Computed values

tetragonal NpFeRh$_{2}$ (P4/mmm); DFT (r2SCAN); Np local moment -3.08 μ_B; Fe local moment 3.14 μ_B; Rh local moment 0.45 μ_B
cubic HfZrCo$_{2}$ (Fm$\bar{3}$m); DFT (r2SCAN); Hf local moment -0.20 μ_B; Zr local moment -0.20 μ_B; Co local moment 1.46 μ_B
orthorhombic Sc$_{14}$HfTi (Amm2); DFT (r2SCAN); Hf local moment 0.04 μ_B; Ti local moment -0.78 μ_B
trigonal CsKIrF$_{6}$ (P312); DFT (r2SCAN); Ir local moment 0.53 μ_B; F local moment 0.04 μ_B